DFT results

## ordered Cd<sub>0.375</sub>Zn<sub>0.625</sub>Te (#160)
r2SCAN meta-GGA results
a-axis lattice constant: 4.431 Å
unit cell dimension c: 87.50 Å
theoretical density: 5.642 g/cm^3
average distance from each atom to its closest neighbor: 2.687 Å
minimum first-shell distance around Te: 2.642 Å
longest Te bond length in the first coordination shell: 2.823 Å

## Sn<sub>2</sub>CuAuPd<sub>4</sub> (#47), (001) plane strained biaxially by -4.5%, remaining dimensions unchanged
DFT (PBEsol) results
remark: without LO-TO splitting
highest phonon wavenumber at q = 0 (without LO–TO splitting): 257 cm-1

## Li<sub>3</sub>Ag<sub>5</sub> (#123), P = 6 GPa
optB88-vdW results
calculated E<sub>g</sub>: 0.0 eV

## Y2CoPtGa4Al8 (I4/mmm)
r2SCAN meta-GGA results
formation enthalpy: -0.6 eV atom⁻¹

## hafnium triselenide (#63), (010) plane strained biaxially by +1%, remaining dimensions unchanged
HSE06+D3 results
calculated E<sub>g</sub>: 1.0 eV
lab value: unstrained HfSe3 (ZrSe3 type, P21/m): optical gap = 1.02 eV (diffuse reflectance spectroscopy)

## In<sub>3</sub>Zn<sub>3</sub>Ir<sub>4</sub> (#10)
rMS-RPBEl results
remark: doubtful: the cell isn't fully relaxed
formation enthalpy: 0.0 eV atom⁻¹

## CaZn2O3 (Immm), at 15 GPa
B3LYP results
calculated E<sub>g</sub>: 3.6 eV

## C<sub>10</sub>H<sub>8</sub>Cl<sub>2</sub>F<sub>2</sub>N<sub>2</sub>Pt (#2), P = 0.5 GPa
DD-RSH-CAM results
calculated smallest direct gap: 5.677 eV

## C<sub>17</sub>H<sub>15</sub>NO<sub>4</sub> (#1)
HSE06+D3(BJ) results
calculated E<sub>g</sub>: 3.4 eV

## GaCoMoC (#164)
DFT (PBEsol) results
DOS within ~0.2 eV of E<sub>F</sub>: 0.413 states/eV per atom

## TiCu<sub>2</sub>MgS<sub>4</sub> (#82)
r2SCAN meta-GGA results
remark: doubtful
electron effective mass m*: 1.47 mₑ

## ZnNiAs (#216)
PET-OMat-S (machine-learned potential) results
G<sub>Hill</sub>: 32.62 GPa
polycrystalline Young's modulus (Hill): 89.06 GPa
c<sub>11</sub>: 142.9 GPa
c<sub>12</sub>: 93.74 GPa
c<sub>44</sub>: 39.44 GPa
ν<sub>VRH</sub>: 0.365

## Pt<sub>5</sub>Ir<sub>2</sub>Ge<sub>3</sub>Si<sub>5</sub> (#160), lattice fixed to that of Co<sub>2</sub>Pt<sub>5</sub>Ge<sub>3</sub>Si<sub>5</sub>
GAM results
DOS within ~0.4 eV of E<sub>F</sub>: 0.514 states/eV per atom

## ZnCdMgSe<sub>3</sub> (#186), P = 3 GPa
GW (G0W0@HSE06) results
calculated E<sub>g</sub>: 2.8 eV

## ordered InO<sub>3</sub>Br<sub>0.5</sub>Cl<sub>0.5</sub> (#160)
r2SCAN meta-GGA results
elastic-constant Debye temperature T<sub>D</sub>: 172.5 K

## trigonal Se (P3121), +1.5% shear strain between [11-20] and [0001]
r2SCAN+D3(BJ) results
remark: doubtful: it relaxed to a cell whose proportions differ from the given one's by over 8%
electron effective mass m*: 0.22 mₑ

## YScIn2N4 (I-4m2), on the lattice of YScGa2N4
r2SCAN meta-GGA results
electron effective mass m*: 0.56 mₑ

## TiCo6Ge5 (Cmmm)
r2SCAN meta-GGA results
formation enthalpy: -0.1 eV atom⁻¹

## Rh<sub>2</sub>LaP (#65)
HSE06 hybrid DFT results
DOS within ~0.2 eV of E<sub>F</sub>: 0.281 states/eV per atom

## ScFeLa<sub>2</sub>Se<sub>6</sub> (#225), P = 3 GPa
DFT (PBEsol) results
a-axis lattice constant: 9.586 Å
theoretical density: 6.428 g/cm^3
average distance from each atom to its closest neighbor: 2.532 Å
minimum first-shell distance around Fe: 2.291 Å
longest Fe bond length in the first coordination shell: 2.291 Å
ΔV/V: -3.396 %

## Sn<sub>4</sub>Co (#125), biaxially strained by -0.5% in the (001) plane
HSE06 hybrid DFT results
E<sub>strain</sub>: 0.687 meV per atom
average in-plane stress (σ<sub>xx</sub> + σ<sub>yy</sub>)/2 (tensile > 0): -1.093 GPa

## GdNbO4 (C2/c)
r2SCAN meta-GGA results
maximum local spin moment: 6.934 μB

## Cu<sub>5</sub>Sn<sub>2</sub>S<sub>7</sub> (#5)
r2SCAN meta-GGA results
DOS within ~0.4 eV of E<sub>F</sub>: 0.375 states/eV per atom

## TlFe<sub>2</sub>S<sub>2</sub> (#139)
DFT (PBEsol) results
calculated E<sub>g</sub>: 0.0 eV